Calculated properties

According to r²SCAN, Ni3AgCuAl3 [Pmm2] has an energy of formation of -0.24 eV/atom.
At the GGA-PBEsol level, ScTaPd6 [Cmmm] shows a density of states within about 0.4 eV of the Fermi level of 0.499 states/eV per atom and an energy relative to the P4/mmm order of 0.845 meV/atom.